Within r2SCAN meta-GGA, NbSi$_2$Ta$_2$V [Amm2] (6 GPa) is found to have a density of states N(E) averaged over approximately E$_F$ ± 0.2 eV of 0.497 states/eV per atom.
Within DFT (PBEsol), N$_5$Nb$_2$Ta$_2$V [C2/m] is found to have a cell volume per atom of 10.2 A^3/atom.
Within DFT (PBEsol), tetragonal O$_3$PbTi is found to have a cell parameter a of 3.875 Å, a lattice parameter c of 4.190 Å, a crystallographic density D$_x$ of 7.997 g cm⁻³, an average nearest-neighbor distance ⟨d$_{NN}$⟩ of 1.999 Å and a shortest interatomic distance involving Pb of 2.509 Å. As measured, O3PbTi (P4mm) has a = 3.902, c = 4.156 Å (tetragonal perovskite, single crystal, 298 K, neutron diffraction) and a density of 7.78 g/cm³ (ceramic).
AlCuNb$_2$ [Pmmm] (ε$_{biax}$ = +1% in the (001) plane) was studied in r2SCAN meta-GGA (remark: without LO-TO splitting), where its ω$_{max}$(Γ) equals 346 cm^-1.
Within HSE06@PBE, Si [I-43m] ([001] axis strained uniaxially by +3.6%) is found to have a calculated energy gap of 1.64 eV. Measurements on unstrained Si (Fd-3m) find a band gap of 1.1 eV (bulk).
Within DFT-LDA, Bi$_3$In$_5$ [I4/mcm] ([110] axis strained uniaxially by -1%) is found to have a density of states N(E) averaged over approximately E$_F$ ± 0.4 eV of 0.483 states/eV per atom, a strain energy per atom of 0.477 meV atom⁻¹ and a σ (uniaxial, tension positive) of -0.502 GPa.
AlBiO$_6$ScTi [R3] (+1.6% biaxial (0001) strain at constant perpendicular cell length) was studied in DFT (PBEsol), where its magnetic moment per atom equals 0.06 μ_B/atom.
Pb$_2$STe [Pm] was studied in DFT (PBE), where its calculated minimum vertical band gap equals 0.616 eV.
Within mBJ, Ge$_3$O$_8$Si [R-3] ([1-100] axis strained uniaxially by +1.6%) is found to have an electron band mass of 0.28 mₑ.
cubic F$_3$RbZn was studied in HSE06 hybrid DFT, where its calculated energy gap equals 6.36 eV.
L11 PtCu [R-3m] (-1% uniaxial strain along [0001]) was studied in DFT (PBE), where its average Poisson strain equals 0.284 %.
Within DFT (PBEsol), AsB$_2$N [P-4m2] (ε$_{biax}$ = -0.5% in the (110) plane) is found to have a strain energy per atom of 0.698 meV atom⁻¹ and an average in-plane stress (tensile positive) of -2.263 GPa.